First-principles data

- Al3Sc (L12, Cu3Au structure type), Σ5 (210)[001] symmetric tilt GB, S on Sc site, Sc-site substitution at the loosest site, GB area per solute 1.12 nm²: r2SCAN (remark: not checked against measurements; the solute relaxes over 1 Å off that site) E_seg relative to a substitutional site in bulk Al3Sc (negative if bound) -1.17 eV